Simulation summary

4H-SiC (P63mc), interstitial Mo, 4H polytype, charge +1, spin 1/2, about C3v symmetry, nucleus: C with 4 Si at 1.88 to 1.99 Å and 1 Mo at 2.31 Å, 2.31 Å from the atom with the most spin, mean of 3 alike / DD-PBE0 on HSE06 geometries / ¹³C Fermi contact term a: -4.76 MHz / axial component b of the carbon-13 hyperfine tensor (A∥ = a + 2b): 0.38 MHz / net unpaired spin inside the atomic Voronoi polyhedron: 0.007 electrons